{"compound": "Lu2MnIr4As3", "space_group": "P-4m2", "method": "r²SCAN", "remark": "not the ground state; doubtful", "formation enthalpy [eV atom⁻¹]": -0.74}
{"compound": "cerium(III) bromide (CeBr₃)", "space_group": "No. 63", "method": "r²SCAN+D3(BJ)", "V/N [Å^3/atom]": 30.2}
{"compound": "rubidium hexafluorotantalate (RbTaF₆)", "space_group": "No. 166", "method": "RPA@r²SCAN", "formation enthalpy [eV atom⁻¹]": -3.31}
{"compound": "MnSn₂TaO₈", "space_group": "No. 65", "method": "GGA-PBEsol", "electronic density of states near the Fermi level (within about 0.4 eV) [states/eV per atom]": 0.186, "spin polarization P close to the Fermi level [%]": 97.99, "highest spin magnetic moment among all atomic sites [μ_B]": 3.378}
{"compound": "AlNbF₈", "space_group": "No. 38", "method": "r²SCAN+rVV10", "V/N [Å^3/atom]": 12.7}
{"compound": "MnCo5Ga2", "space_group": "I4/mmm", "method": "DFT-LDA", "net spin moment [μB/atom]": 1.07}
{"compound": "LiYbGa", "space_group": "No. 187", "method": "MACE-MPA-0 (machine-learned potential)", "V/N [Å^3/atom]": 22.6}
{"compound": "CrCu₄Rh₂Pd", "space_group": "No. 115", "method": "GGA-PBEsol", "density ρ [g/cc]": 10.28, "average nearest-neighbor distance ⟨d_NN⟩ [Å]": 2.553, "lattice parameter a [Å]": 3.689, "cell length c [Å]": 7.338, "mean Cu-site bond distance (CN = 12) [Å]": 2.605}
{"compound": "Hf₂ZrGeS₈", "space_group": "No. 65", "method": "rMGGAC", "electronic density of states near the Fermi level (within about 0.4 eV) [states/eV per atom]": 0.127}
{"compound": "CuSiP₂", "space_group": "No. 46", "method": "MACE-MPA-0 (machine-learned potential)", "V/N [Å^3/atom]": 18.0}
{"compound": "In₄GaScAs₆", "space_group": "No. 25", "method": "PET-OMAD-S (machine-learned potential)", "lowest optical-branch frequency at the BZ center (negative for an imaginary mode) [1/cm]": 32.36}
{"compound": "Mg₄La₂AuAg", "space_group": "No. 38", "system": "biaxial ε_∥ = +2.4%, (010) plane", "method": "GAM", "remark": "doubtful: the average over energy may be far from the value at the Fermi level itself, and can even change the other way", "electronic density of states near the Fermi level (within about 0.4 eV) [states/eV per atom]": 0.984}
{"compound": "CrRhPtPd", "space_group": "No. 99", "method": "vdW-DF2", "remark": "doubtful: it includes the strain energy of another functional's geometry", "formation enthalpy [eV atom⁻¹]": -0.07}
{"compound": "K₂CoTe₂", "space_group": "No. 72", "system": "magnetic ordering: ferromagnetic", "method": "r²SCAN", "net spin moment [μB/atom]": 0.60}
{"compound": "Ru4Ir3RhCo2", "space_group": "C2", "method": "rMS-RPBEl", "calculated band-gap energy [eV]": 0.00}
{"compound": "aluminium oxychloride (AlOCl)", "system": "ultrathin sheet, same cell size and shape as VOCl", "method": "GGA-PBEsol", "ionization potential [eV]": 8.10}
{"compound": "Zn₃HgSe₄", "space_group": "No. 25", "method": "SevenNet-l3i5 (machine-learned potential)", "bulk modulus K [GPa]": 52}
{"compound": "BaMgSeSO₈", "space_group": "No. 146", "system": "external pressure of 5 GPa", "method": "GGA-PBEsol", "V/N [Å^3/atom]": 12.1}
{"compound": "Ag₄Hg₅Al", "space_group": "No. 123", "system": "same cell size and shape as Ag₄Zn₅Al", "method": "MS-B86bl", "remark": "doubtful", "electronic density of states near the Fermi level (within about 0.2 eV) [states/eV per atom]": 0.253}
{"compound": "TiPd₂Ag₄", "space_group": "No. 12", "method": "EAM (force field)", "remark": "doubtful: it relaxed to a cell whose proportions differ from the given one's by over 8%", "V/N [Å^3/atom]": 16.5}
{"compound": "Mg₂SOCl₂", "space_group": "No. 5", "method": "HSE06+D3", "calculated band-gap energy [eV]": 3.01}
{"compound": "C₁₀H₆Al₂F₄N₄", "space_group": "No. 12", "method": "r²SCAN+D3(BJ)", "formation enthalpy [eV atom⁻¹]": -0.63}
{"compound": "Rb₂CaMgSb₂", "space_group": "No. 115", "method": "HSE", "V/N [Å^3/atom]": 37.5}
{"compound": "RhAu₃Cu₄", "space_group": "No. 139", "method": "r²SCAN", "bulk modulus K [GPa]": 170}
{"compound": "Mn5Rh", "space_group": "P4/mmm", "method": "r²SCAN", "elastic constant C13 [GPa]": 84.16, "elastic constant C33 [GPa]": 101.4, "elastic constant C44 [GPa]": 85.44, "highest spin magnetic moment among all atomic sites [μ_B]": 4.005, "Poisson's ratio ν_H in the Hill approximation": 0.288, "longitudinal sound speed in the polycrystalline material [km/s]": 4.799}
{"compound": "C₁₀H₉N₃", "space_group": "No. 2", "system": "external pressure of 0.5 GPa", "method": "optB88-vdW", "harmonic mean of the directional hole effective masses [mₑ]": 3.640}
{"compound": "PuMg2", "space_group": "Fd-3m", "method": "LDA (VWN)", "electronic density of states near the Fermi level (within about 0.2 eV) [states/eV per atom]": 2.325, "spin polarization P close to the Fermi level [%]": 58.85, "highest spin magnetic moment among all atomic sites [μ_B]": 5.223}
{"compound": "Au₃RuF₇", "space_group": "No. 44", "method": "DFT-LDA", "net spin moment [μB/atom]": 0.22}
{"compound": "LaYCu₄Si₄", "space_group": "No. 65", "method": "HSE", "formation enthalpy [eV atom⁻¹]": -0.62}
{"compound": "Hf4MgN2S", "space_group": "P-6m2", "method": "SevenNet-0 (machine-learned potential)", "V/N [Å^3/atom]": 15.9}
{"compound": "Rh₂ZnCoBi₈", "space_group": "No. 139", "method": "OFR2", "electronic density of states near the Fermi level (within about 0.4 eV) [states/eV per atom]": 0.511}
{"compound": "MgHgCdS₃", "space_group": "No. 156", "method": "GGA-PBEsol", "harmonic mean of the directional hole effective masses [mₑ]": 0.323, "Hill shear modulus [GPa]": 16.85, "E_VRH [GPa]": 46.21, "elastic constant C11 [GPa]": 84.78, "elastic constant C12 [GPa]": 52.74}